DFT results

Crystal	Symmetry	Functional	Result
Nb4Sn2C	Pbam	DFT (r2SCAN)	resistivity × MFP, worst axis 30.2 ×10⁻¹⁶ Ω m²
Sr4Au5Zn2	P2/m	DFT (r2SCAN)	resistivity × MFP, worst axis 22.9 ×10⁻¹⁶ Ω m²
HfV3B4	Pmm2	DFT (r2SCAN)	resistivity × MFP, worst axis 28.9 ×10⁻¹⁶ Ω m²
MgPdZn2	No. 59	DFT (r2SCAN)	resistivity × MFP, worst axis 12.5 ×10⁻¹⁶ Ω m²
Co5Ni3	No. 65	DFT (r2SCAN)	resistivity × MFP, worst axis 7.77 ×10⁻¹⁶ Ω m²; transport spin polarisation 68 %
Zr5Ga2Si	I4/mcm	DFT (r2SCAN)	resistivity × MFP, worst axis 25.1 ×10⁻¹⁶ Ω m²; transport spin polarisation 44 %
Ca2IrAl3	P63/mmc	DFT (r2SCAN)	resistivity × MFP, worst axis 22.5 ×10⁻¹⁶ Ω m²
MgNb3Se6	No. 182	DFT (r2SCAN)	resistivity × MFP, worst axis 82.3 ×10⁻¹⁶ Ω m²
Nb3Mn2Al3	Immm	DFT (r2SCAN)	resistivity × MFP, worst axis 36.6 ×10⁻¹⁶ Ω m²
Bi3TeO7	C2221	DFT (r2SCAN)	resistivity × MFP, worst axis 347 ×10⁻¹⁶ Ω m²
Ni12Ga3Ge	No. 123	DFT (r2SCAN)	resistivity × MFP, worst axis 20.1 ×10⁻¹⁶ Ω m²; transport spin polarisation 9 %
Ba2Ag4Au3In	No. 115	DFT (r2SCAN)	resistivity × MFP, worst axis 21.5 ×10⁻¹⁶ Ω m²